Calculated properties

Calculations on LaPt3P (P4/nmm) with r²SCAN yield a ρ_calc of 13.58 g/cc, a decomposition energy ΔE_d (compound minus competing phases) of -9 meV per atom, a cohesive energy E_c of 6.02 eV/atom and a DOS at the Fermi level of 0.37 per eV per atom.

Calculations on TiGa (Cmcm, No. 63) with r²SCAN yield a volume per atom of 16 A^3/atom.

Calculations on H₂B₄O₇ (P2₁, No. 4) with r²SCAN yield a calculated VBM–CBM gap of 7.9 eV.

Calculations on Ba3Tm4O9 (R3) with HSE06 (remark: 4f moments left out) yield a net magnetic moment μ of 0.0 μB/atom.

With PBE, we obtain for Ta₂IrB₆ (P6̄m2, No. 187) (treated as non-magnetic) an E_f of -0.4 eV/atom.

Calculations on Sr₂NiIrO₆ (I4/m, No. 87) with r²SCAN yield a calculated VBM–CBM gap of 0.7 eV.

With r2SCAN+rVV10, we obtain for Ba₃P₁₄ (P3̄, No. 147) a ρ_calc of 3.03 g/cc, a decomposition energy ΔE_d (compound minus competing phases) of 89 meV per atom and a cohesive energy E_c of 3.85 eV/atom.

Calculations on Mg2ZrC2 (P-3m1) with r²SCAN yield a shear modulus of elasticity of 109 GPa and an elastic modulus (E) of 254 GPa.

Calculations on TiNbGa₂ (I4/mmm, No. 139) (compare: mixture) with BEEF-vdW against the same mixture yield a reaction energy for formation from competing phases with the BEEF-vdW functional of 31 meV per atom.

With r2SCAN+D3, we obtain for (PH₃Cl₂)(BrCl) (Cm, No. 8) a ρ_calc of 2.38 g/cc.

With PBE, we obtain for Y2IrCd (Fm-3m) a volume per atom of 23 A^3/atom.

Calculations on IrP₃H₆ (P3̄1m, No. 162) with r²SCAN yield an E_f of -0.3 eV/atom.

Calculations on LiVTc₂O₆ (P1, No. 1) with r2SCAN+U yield a ρ_calc of 5.67 g/cc and a decomposition energy ΔE_d (compound minus competing phases) of 37 meV per atom.

Calculations on B5PSe2S2 (P3m1) with r2SCAN+rVV10 yield a volume per atom of 14 A^3/atom.

Calculations on MnThTe₃ (Cmcm, No. 63) with a test of r2SCAN+rVV10's magnetic order (no splitting calculated) yield a mean AM spin splitting at the HSE06 level of 0.000 eV.

With HSE06, we obtain for Tl₅Se₂Cl (I4/mcm, No. 140) a calculated minimum direct band gap of 0.35 eV.

Calculations on Ruddlesden-Popper Ba2ZrO4 (I4/mmm) with r2SCANh yield a calculated minimum direct band gap of 4.64 eV, a ρ_calc of 6.05 g/cc and a decomposition energy ΔE_d (compound minus competing phases) of -9 meV per atom.

With PBE, we obtain for Ti5MnFe4Pt2 (P4/mmm) a calculated VBM–CBM gap of 0.0 eV.

With PBE, we obtain for ScPt₂Ag (Fm3̄m, No. 225) a volume per atom of 17 A^3/atom.

With r²SCAN, we obtain for Ca₃V₂N₅ (I4/mmm, No. 139) a volume per atom of 13 A^3/atom.

Calculations on V2ReIr (Fm-3m) with r²SCAN yield a site magnetic moment (max.) of 0.89 Bohr magnetons, a saturation magnetic polarisation J_s of 0.35 T, an unsigned degree of spin polarisation at E_F of 79 % and an energy by which FM order is favored over the best competing order of 40 meV per magnetic atom.

Calculations on LiBO₂ (Pc, No. 7) with r2SCANh yield a net magnetic moment μ of 0.0 μB/atom.

With r2SCAN+U, we obtain for Pt₂CrO₆ (Pm, No. 6) a ρ_calc of 9.58 g/cc, a decomposition energy ΔE_d (compound minus competing phases) of 18 meV per atom and a DOS at the Fermi level of 0.26 per eV per atom.

With r2SCAN+rVV10, we obtain for Mn2IBr2F (Cm) a ρ_calc of 4.79 g/cc, a decomposition energy ΔE_d (compound minus competing phases) of 109 meV per atom and a cohesive energy E_c of 3.47 eV/atom.

With r²SCAN, we obtain for InAlSnCl6 (Pc) a volume per atom of 33 A^3/atom.

With HSE06, we obtain for Ba2OI2 (Ibam) a calculated minimum direct band gap of 4.37 eV.

Calculations on Hf₄Ir₃ (I4̄3d, No. 220) with PBE yield a volume per atom of 19 A^3/atom.

Calculations on BaW3O9 (P6/mmm) with r²SCAN yield a ρ_calc of 7.52 g/cc, a cohesive energy E_c of 6.40 eV/atom and a DOS at the Fermi level of 0.391 per eV per atom.

Calculations on Ag₂HgO₂ (C2/c, No. 15) (treated as non-magnetic) with r2SCAN+rVV10 yield a calculated VBM–CBM gap of 0.3 eV.

Calculations on MgTiSiO5 (C2/c) with r2SCAN+U yield a volume per atom of 11 A^3/atom.

Calculations on CsNbF₆ (F4̄3m, No. 216) with HSE06 yield an E_f of -3.3 eV/atom.

Calculations on ThFeAl (P6̄2m, No. 189) with r²SCAN yield a net magnetic moment μ of 0.0 μB/atom.